Computed values

We ran AM05 on the (101) facet of PtIn2 (I4/mcm) (thickness t = 8.5 Å) and found that its computed bandgap is 0.0 eV.
When Mo3Cr4 (I4/mmm) is calculated with HISS, the computed bandgap is 0.0 eV.
When the (10-10) facet of La2YO3 (P-3m1) (thickness t = 12.1 Å) is calculated with BEEF-vdW, the computed bandgap is 0.0 eV.
We ran HSE06 hybrid DFT on LaZn2As2 (P-3m1) and found that its computed bandgap is 0.0 eV.
When the (10-10) surface of Ba2Ag (P-3m1) (8.2 Å film) is calculated with HSE06 hybrid DFT, the computed bandgap is 0.0 eV.
We ran HISS on an atomically thin sheet of HfTaS2Se2 (Cm) (number of layers: 2) and found that its computed bandgap is 0.0 eV.
We ran GGA-PBEsol on the (001) facet of LaYBi (I4/mmm) (thickness t = 8.9 Å) and found that its computed bandgap is 0.0 eV.
When the (010) facet of Hf5Zn (Cmmm) (thickness t = 19.4 Å) is calculated with HISS, the computed bandgap is 0.0 eV.